Simulation summary

Co2NiGe (P4/mmm); r2SCAN; net moment: 0.74 μB per atom
VGaF3 (Pm-3m), +2% biaxial strain in the (001) plane, other dimensions held; HSE06; net moment: 0.00 μB per atom
Co2PdPtMn8 (C2/m), on the lattice of Co2PdPtNi8; PBEsol (remark: doubtful); net moment: 0.02 μB per atom
RhFeBaO6 (P312), at 1.5 GPa; PBEsol+SOC (remark: doubtful); net moment: 0.12 μB per atom